DFT results

AgLaS₃Sr (space group #62) by r2SCAN+rVV10 shifted to the HSE06 gap => calculated onset energy in excess of the band gap Eg 0.17 eV, optical absorption edge at 10 μm⁻¹ (direct transitions only) 3.52 eV, linear absorption coefficient (direct transitions, 589 nm) 0.00 per μm, limiting efficiency of a 0.5-micrometre-thick solar cell based on the direct absorption spectrum 8.5 %
B₂Ru₅ZnZr₂ (space group #127) by r2SCAN => occupation n_4d per Zr atom 2.8, occupied Zr 4d band center relative to the Fermi level -2.69 eV, occupation n_4d per Ru atom 7.4, occupied Ru 4d band center relative to the Fermi level -2.48 eV, occupation n_3d per Zn atom 9.9, occupied Zn 3d band center relative to the Fermi level -6.88 eV
P₂RbS₆Sc (space group #43) by r2SCAN + SOC => valence-band spin-splitting energy 5 meV, spin splitting ΔCB 3 meV
GaPt₅Sn (space group #123) by r2SCAN => colour parameter L* 82, a* value 1, b* -4, CIELAB chroma C* 4
GdILi₂O₆ (space group #148) by r2SCAN => magnetization 0.69 T
CrPaCl6 (space group C2/m) by r2SCAN+U+rVV10 => occupied Cl 3p band center relative to the valence band maximum -4.27 eV
CrFe₂V₃ (space group #123) by r2SCAN => magnetic moment on the chromium atom 1.86 μ_B, magnetic moment on the iron atom 2.47 μ_B
HfNiAl5 (space group P4/mmm) by r2SCAN => average volume per atom 16 Å3/atom
CeFrTe₂ (space group #166) by r2SCAN+rVV10 => maximum sphere-projected spin moment 1.05 μ_B
Cs₂S₂ (space group #71) by r2SCAN+rVV10 => average volume of cesium atoms by Bader partitioning 39.6 Å3, average volume of sulfur atoms by Bader partitioning 35.4 Å3
PbAl2Cl8 (space group C2/c) by r2SCAN+rVV10 shifted to the HSE06 gap => optical absorption edge at 1 μm⁻¹ (direct transitions only) 5.39 eV, calculated onset energy in excess of the band gap Eg 0.06 eV, optical absorption edge at 10 μm⁻¹ (direct transitions only) 5.73 eV, linear absorption coefficient (direct transitions, 589 nm) 0.00 per μm, limiting efficiency of a 0.5-micrometre-thick solar cell based on the direct absorption spectrum 0.0 %
CuO₁₀Si₄Zn (space group #130) by r2SCAN+U => maximum sphere-projected spin moment 0.73 μ_B, relative energy of the lowest-lying non-altermagnetic spin structure (lowest altermagnet taken as zero) -0.4 meV per magnetic atom